crystal, symmetry, functional, width of the hyperbolic frequency range [eV], average interband ε₂ between 800 and 2500 nm
Sr3MgIn, Cmcm, DFT (r2SCAN), 0.00, 35
Ti3CSe, Cmcm, DFT (r2SCAN), 0.00, 46